Simulation summary

We ran r²SCAN on Pd3PtBi2 (Immm, orthorhombic) and found that its elastic modulus c44 is 14.3 GPa, its elastic modulus c55 is 14.2 GPa and its elastic modulus c66 is 42.6 GPa. When Ba2InGe (P2_1/m, monoclinic) is calculated with r²SCAN, the elastic modulus c11 is 45.6 GPa, the elastic modulus c12 is 13.4 GPa, the elastic modulus c13 is 18.0 GPa, the elastic modulus c22 is 59.5 GPa, the elastic modulus c23 is 17.5 GPa and the elastic modulus c33 is 52.7 GPa. When tellurium(IV) oxide (TeO2) (C2, monoclinic) is calculated with r²SCAN, the elastic modulus c44 is 11.4 GPa, the elastic modulus c55 is 33.4 GPa, the elastic modulus c66 is 11.0 GPa, the elastic modulus c15 is 8.4 GPa, the elastic modulus c25 is 2.6 GPa and the elastic modulus c35 is 16.5 GPa. We ran r2SCAN+rVV10 on Mg2Al2Po5 (P-3m1, trigonal) and found that its elastic modulus c11 is 61.6 GPa, its elastic modulus c12 is 25.8 GPa, its elastic modulus c13 is 13.4 GPa, its elastic modulus c33 is 46.3 GPa, its elastic modulus c44 is 11.0 GPa and its elastic modulus c14 is 1.4 GPa. We ran r²SCAN on CuAl (Cmcm, orthorhombic) and found that its elastic modulus c11 is 183 GPa, its elastic modulus c12 is 73.0 GPa, its elastic modulus c13 is 73.8 GPa, its elastic modulus c22 is 265 GPa, its elastic modulus c23 is 89.4 GPa and its elastic modulus c33 is 252 GPa. We ran r²SCAN on MgTi4N5 (Immm, orthorhombic) and found that its elastic modulus c11 is 536 GPa, its elastic modulus c12 is 133 GPa, its elastic modulus c13 is 135 GPa, its elastic modulus c22 is 565 GPa, its elastic modulus c23 is 131 GPa and its elastic modulus c33 is 520 GPa. We ran r²SCAN on BaSr2Zn2 (C2/c, monoclinic) and found that its elastic modulus c44 is 5.5 GPa, its elastic modulus c55 is 9.3 GPa, its elastic modulus c66 is 5.3 GPa, its elastic modulus c15 is -1.9 GPa, its elastic modulus c25 is -4.9 GPa and its elastic modulus c35 is -2.5 GPa. When BaSr3Au (Pm-3m, cubic) is calculated with r²SCAN, the elastic modulus c11 is 34.7 GPa, the elastic modulus c12 is 10.5 GPa and the elastic modulus c44 is 9.0 GPa. We ran r²SCAN on CaY2Ni4Al2 (C2/m) and found that its elastic modulus c46 is 11.7 GPa. When Ca2FeIrO6 (P2_1/c, monoclinic) is calculated with r2SCAN+U, the elastic modulus c44 is 94.4 GPa, the elastic modulus c55 is 69.5 GPa, the elastic modulus c66 is 88.0 GPa, the elastic modulus c15 is -9.5 GPa, the elastic modulus c25 is -2.0 GPa and the elastic modulus c35 is 6.7 GPa. We ran r²SCAN on Al6C3N2 (R-3m, rhombohedral) and found that its elastic modulus c11 is 349 GPa, its elastic modulus c12 is 120 GPa, its elastic modulus c13 is 60.6 GPa, its elastic modulus c33 is 420 GPa, its elastic modulus c44 is 103 GPa and its elastic modulus c14 is -0.7 GPa. We ran r2SCAN+rVV10 on BaPtSb2 (P2/m, monoclinic) and found that its elastic modulus c11 is 73.2 GPa, its elastic modulus c12 is 49.0 GPa, its elastic modulus c13 is 34.8 GPa, its elastic modulus c22 is 164 GPa, its elastic modulus c23 is 28.5 GPa and its elastic modulus c33 is 55.4 GPa.